DFT results

We ran r2SCAN on Y4RuAl12 (Im-3m) and found that its reflectance (450 nm) is 55 %, its reflectance (550 nm) is 56 %, its reflectance (633 nm) is 54 % and its reflectance (650 nm) is 55 %.

When Sc2Co2Zn15 (R-3m) is calculated with r2SCAN, the states at the Fermi level is 0.32 per eV per atom.

We ran r2SCAN+U on tetragonal Cu2F8GdLi (I422, no. 97) and found that its calculated band gap is 3.42 eV.

When rhombohedral Au7Ca3Pd2 (R-3m, no. 166) is calculated with r2SCAN, the states at Fermi level with spin-orbit coupling is 0.33 per eV per atom.